formula  space group  system  functional  result
Ca2Zr3Ge4  P41212  -  GGA-PBEsol  mean formation energy of a set of vacancies 1.96 eV
Al2Co4NaTe2  No. 123  -  r²SCAN  crystallographic density Dx 6.17 g/cm3; atomisation energy per atom 3.79 eV per atom; DOS at the Fermi level 0.182 per eV per atom
PdSeO3  No. 11  -  r²SCAN+rVV10  magnetic moment per atom 0.0 μ_B/atom
Ru3Rh  P21/m  (001) surface, slab: large  r²SCAN  r2SCAN-calculated fluorine adsorption energy ΔE_F -0.39 eV